Simulation summary

Crystal  Symmetry  System  Functional  Result
PdAu  C2/m, monoclinic  -  DFT (r2SCAN)  lattice constant a 9.406 Å; lattice constant b 2.866 Å; lattice constant c 4.883 Å
Zr2Ti3V3N4  Pm  B substituting for N (next to 2 Ti and 4 V), 1 in 8  DFT (r2SCAN)  lattice constant a 5.033 Å; lattice constant b 3.071 Å; lattice constant c 9.882 Å; mean distance from the doped site to its 6 nearest neighbours 2.133 Å; change in volume per atom 2.133 %
4H-Ag  P63/mmc  Sc substituting for Ag (site 2 of 2), 1 in 36  DFT (r2SCAN)  lattice constant a 2.911 Å; lattice constant c 9.494 Å; mean distance from the doped site to its 12 nearest neighbours 2.920 Å; change in volume per atom 0.536 %
HfVO4  C2/m, monoclinic  -  hybrid DFT (HSE06)  lattice constant a 12.68 Å; lattice constant b 3.859 Å; lattice constant c 6.641 Å; density 6.276 g/cm³; mean distance to the nearest neighbour 1.876 Å; β of the conventional cell 107.2 °